DFT results

With HSE06 at r²SCAN's lattice, we obtain for a defect pair of Si-site P and O-site N in zircon-type HfSiO4 (q = 0, point group Cs) a N-P bond distance at the defect site of 1.555 angstrom. With r²SCAN+rVV10//rev-vdW-DF2, we obtain for the reaction RhH(CO)4* → RhH(CO)3* + CO* on Rh(111) precovered with 7.9 O per nm² (1.01 nm² cell) (remark: the same calculation in rev-vdW-DF2 missed its lab check on clean surfaces' barriers; a ligand is bound by another atom than usual; the layer rearranges into a higher form than its reference, and a lower one may exist; an adsorbed state may be short-lived; it may split as it lands; the search may have missed a lower arrangement of the layer; no saddle, and the path may rise further; the slab's lower magnetic state isn't used) a barrier along the proposed path, relative to the adsorbed reactant of 0.40 eV. Calculations on Re_6 supported on CH3-passivated Si(111), every top-layer Si atom capped by a single CH3 (lowest-energy geometry found, no chemical reaction with the support) with rev-vdW-DF2 (remark: the same calculation in r2SCAN+rVV10 missed its lab check; rests on an intact structure that is metastable against reacting with the surface) yield a per-atom dissociation energy of the supported cluster into isolated adatoms of 4.44 eV, an energy to remove one atom from the cluster as an isolated adatom of 7.70 eV, a fragmentation energy into adsorbed clusters of 4 and 2 atoms of 8.58 eV and a fragmentation energy into adsorbed clusters of 3 and 3 atoms of 9.75 eV. With PBEsol on rescaled r²SCAN geometries, we obtain for a free-standing 4.8 nm thick (110) film of CuAl2 in I4/mcm (45 atomic layers, both faces Al-terminated and cut 1.35 Å above the next Al layer) a Fermi-level DOS per atom of 0.344 states/(eV atom).